Simulation summary

r2SCAN gives Zr₃Fe₃CuGe₂ [P-62m, no. 189] a net magnetization of 0.81 Bohr magnetons per atom. r2SCAN predicts that La₃AuZn [Cmcm, no. 63] has a net magnetization of 0.00 Bohr magnetons per atom. r2SCAN gives PdAuV2S4 [P-3m1] a net magnetization of 0.00 Bohr magnetons per atom. r2SCAN+U predicts that MnBO₃ [P2₁/m, no. 11] has a net magnetization of 0.00 Bohr magnetons per atom. r2SCAN gives La₂TiPt₄Ge₃ [P-4m2, no. 115] a net magnetization of 0.00 Bohr magnetons per atom. r2SCAN gives YCu₂F₈ [I422, no. 97] a net magnetization of 0.09 Bohr magnetons per atom. r2SCAN+rVV10 gives Li₂Tl₃NpSe₆ [C2/m, no. 12] a net magnetization of 0.00 Bohr magnetons per atom. r2SCAN gives CrPTe [P2₁3, no. 198] a net magnetization of 1.00 Bohr magnetons per atom. r2SCAN predicts that BaSrCuO₃ [C2/m, no. 12] has a net magnetization of 0.00 Bohr magnetons per atom. r2SCAN+U+rVV10 predicts that β-TiCl₃ has a net magnetization of 0.00 Bohr magnetons per atom. r2SCAN predicts that CaY₅ [P-62m, no. 189] has a net magnetization of 0.00 Bohr magnetons per atom. r2SCAN predicts that Pd4PtAu [P4/mmm] has a net magnetization of 0.27 Bohr magnetons per atom. r2SCAN predicts that MnRu6Ga5 [Cmmm] has a net magnetization of 0.00 Bohr magnetons per atom. r2SCAN gives NiRh4Ir7 [P-1] a net magnetization of 0.19 Bohr magnetons per atom. r2SCAN predicts that Ba4Nb25O40 [P2/m] has a net magnetization of 0.00 Bohr magnetons per atom. r2SCAN predicts that SrCoAs₂ [Cmcm, no. 63] has a net magnetization of 0.00 Bohr magnetons per atom. r2SCAN predicts that Ca₆NiN₅ [P6₃/mcm, no. 193] has a net magnetization of 0.00 Bohr magnetons per atom. r2SCAN+rVV10 predicts that Cs₂LiRuBr₆ [P-3m1, no. 164] has a net magnetization of 0.00 Bohr magnetons per atom. r2SCAN+U+rVV10 gives RbIn₂TiBr₆ [P-1, no. 2] a net magnetization of 0.10 Bohr magnetons per atom. r2SCAN gives Mn₂Sb₃ [R-3c, no. 167] a net magnetization of 0.00 Bohr magnetons per atom. r2SCAN gives K₄ScNp₃O₁₂ [Im-3m, no. 229] a net magnetization of 0.00 Bohr magnetons per atom. r2SCAN gives K2Cd2F7 [Cmmm] a net magnetization of 0.09 Bohr magnetons per atom. r2SCAN+U predicts that Sr₄FeRuO₈ [Cmmm, no. 65] has a net magnetization of 0.00 Bohr magnetons per atom. r2SCAN+U gives BaLaFe2O6 [P4/mmm] a net magnetization of 0.00 Bohr magnetons per atom.